First-principles data

Calculations on the reaction Ta-N + CH3OH → Ta-OCH3 + H-N of one molecule with one Ta-N bond in Ta3N5 (amorphous) (local geometry of one bond selected for a low transition state: length 1.98 Å, Ta–N–Ta angles involving it 95° and 159°, 5 N nearest neighbours at the attacked Ta, 3 Ta at the leaving N) with r2SCAN+rVV10 (remark: this method missed its lab check on reaction energies; a learned potential made the glass; the search is unsure in glasses with a metal; the attacked bond doesn't fully break) yield a reaction energy relative to the gas-phase molecule and the pristine glass (negative = exothermic) of 0.52 eV.
Calculations on adsorbed CH4 on Ir(211) with preadsorbed CH3 at 8.2 per nm² (A = 1.09 nm²) with optB88-vdW//rev-vdW-DF2 (remark: the same calculation in rev-vdW-DF2 missed its lab check on clean surfaces) yield an adsorption energy (negative values indicate binding) of -0.19 eV and a change in adsorption energy relative to the clean surface (positive = weaker binding) of 0.03 eV.